Compound  Symmetry  System  Method  Remark  Result
SiH3(NMe2) adsorbed on bare NiAl(110)  -  intact molecule, surface coverage 1.08 nm^-2  r2SCAN+rVV10  -  length of the shortest adsorbate-to-surface Si-Ni bond 2.26 Å; length of the shortest adsorbate-to-surface N-Al bond 2.13 Å; length of the shortest adsorbate-to-surface H-Ni bond 1.54 Å; largest Δd(Si-H) on adsorption 0.264 Å; largest Δd(Si-N) on adsorption 0.109 Å; largest Δd(C-N) on adsorption 0.027 Å
Ti–Lu pair (neutral atoms, isolated)  -  state: lowest found, energy reference: free atoms  scalar-relativistic Hartree-Fock  not checked against measurements  two-body interaction energy at 0.7 Å separation 615.6 eV; two-body interaction energy at 0.8 Å separation 362.3 eV; two-body interaction energy at 0.9 Å separation 219.3 eV; two-body interaction energy at 1 Å separation 137.2 eV; two-body interaction energy at 1.1 Å separation 88.60 eV; two-body interaction energy at 1.2 Å separation 58.69 eV
InGaZnO4  P2/m  interstitial Cr, with its cations ordered, in the lowest form on its migration path  DFT-r2SCAN  depends on the cell's size; a rival form or path lies close; the supercell may bias an open shell's anisotropy; not checked against measurements  lowest principal value of the elastic dipole tensor for q = +3, EF = E_VBM (positive = expansive) 7.6 eV; intermediate principal value of the force dipole tensor (elastic dipole, positive for dilation of the crystal) in the +3 charge state, EF at the valence band top 14.6 eV; largest eigenvalue of the defect force-dipole tensor at charge +3, with the Fermi level at the valence band edge (positive when the defect expands the lattice) 55.6 eV
amorphous InZnO_x (In/Zn = 1/3)  -  O atom (bonded to 1 In and 2 Zn at 1.88 to 2.12 Å), quenched sample no. 2, free of defects  LAK on r2SCAN geometries  such values missed their lab check; a learned potential made the glass  ¹⁷O C_Q 3.30 MHz
monoclinic hafnia  P2_1/c  Rh interstitial, charge +1, atom: Rh with 4 O at 2.04 Å and 2 Hf at 2.51 Å, part of the defect  DFT-r2SCAN  -  Rh Bader charge q (ground state) 0.46 e
otherwise H-covered Ge(001)-2×1  -  reaction Si4H10(g) → Si2H5* + Si2H5* (dissociative adsorption) at the two atoms of one dimer (bare Ge and bare Ge), 2.56 nm² cell  rev-vdW-DF2//r2SCAN+rVV10  r2SCAN+rVV10 missed its lab check on barriers  activation energy with respect to the adsorbed reactant 0.38 eV; transition state energy with respect to the isolated reactants -0.23 eV; reverse activation energy 1.73 eV; energetic span of the reaction path (largest rise from any state to a later one) 0.38 eV
bare Cu(111) vs. a-SiO2 (4.1 OH/nm²)  -  initial uptake of tetrakis(tert-butoxo)hafnium after the inhibitor bis(dimethylamino)dimethylsilane (100 Pa; a layer with a one-molecule gap in each cell wherever it stays), under 10 Pa of precursor  transition-state theory on optB88-vdW//r2SCAN+rVV10 (no better than guessing on published processes)  r2SCAN+rVV10 missed its lab check on sticking probabilities; first steps on ideal surfaces, not a film's selectivity; one patch of a glass that a learned potential made; the limits are for a further step that takes 1 s or no time; the slab has a lower form; this approach missed its lab check on selectivity; uptake on SiO2 may be too high  lower bound on log10(r_uptake on Cu(111) / r_uptake on SiO2) at 250 °C -3.2; lower bound on log10(r_uptake on Cu(111) / r_uptake on SiO2) at 350 °C -4.4; upper limit of log10 of the uptake rate on Cu(111) over that on SiO2 at 250 °C -0.2; upper limit of log10 of the uptake rate on Cu(111) over that on SiO2 at 350 °C 0.0
reaction MoF3Cl3(g) → MoF3Cl2(g) + Cl(g)  -  -  r2SCAN-D4//ωB97X-D3(BJ)  not checked against measurements  bond dissociation energy at 0 K 2.08 eV
ion-pair process e⁻ + Ir(CO)4 → [Ir(CO)3]⁻ + [CO]⁺ + e⁻ (gas phase)  -  -  r2SCAN-D4//ωB97X-D3(BJ)  not checked against measurements  thermodynamic threshold energy at 0 K 12.76 eV
β-silicon carbide  -  Ca-for-Si substitution  DFT-HSE06  -  FWHM at 300 K of the luminescence from hole capture by a centre of charge -1 0.41 eV
HF adsorbed on bare RuO2(110)  -  coverage 0.85 per nm², reacted: split into F (on Ru) and H (on O), 1 F-H bond opened  vdW-DF2  -  length of the shortest adsorbate-to-surface F-Ru bond 1.97 Å
elementary step COH* + * → CO* + H* on Al3Ti(110) with Al termination  -  -  rev-vdW-DF2  -  TS O···H distance (bond cleavage) 1.35 Å; transition-state imaginary-mode wavenumber with immobile slab atoms, sign dropped 1353 1/cm; Bader charge on the adsorbate in the transition state (net) -2.36 e; ΔZPE‡ (forward) -0.18 eV
wurtzite AlN with Be on 6.25% of the cation sites and compensating vacancies on 2.08% of the N sites  -  stress-free, one quasi-random Al45Be3N47 cell, single domain  r2SCAN+rVV10  -  clamped-ion term e33^(0) -0.39 C/m²; internal-strain contribution to the piezoelectric constant e33 1.91 C/m²; C33 (clamped-ion) 459 GPa
zero-bias MIM junction of FE Hf0.5Zr0.5O2(001) (Pca2_1) with Mo(110) on both sides  -  bcc Mo strained to fit an ordered-alloy film of 8 cation layers, sharp interfaces, single domain, P defined relative to cubic fluorite, top-electrode interface with 100% La substitution in the outermost cation layer and 1/2 O removed per substituent, poled toward the top electrode  RPBE on r2SCAN+rVV10 geometries  not checked against measurements  electric field across the film thickness (negative when opposing the polarisation) -0.3 MV/cm
SiC adsorbed on Si-terminated PtSi(011) (axes b < a < c)  -  -  rev-vdW-DF2  -  d(C_ads–Si_surf), shortest 1.85 Å; d(C_ads–Pt_surf), shortest 2.15 Å; d(Si_ads–Pt_surf), shortest 2.53 Å; shortest Si(adsorbate)–Si(surface) bond length 2.57 Å; C–Si bond length in the adsorbate 1.88 Å
the gas-phase ion-pair formation e⁻ + SnCl3 → SnCl2⁺ + Cl⁻ + e⁻  -  -  B2GP-PLYP-D3(BJ)//ωB97X-D3(BJ)  not checked against measurements  thermodynamic threshold energy at 0 K 8.20 eV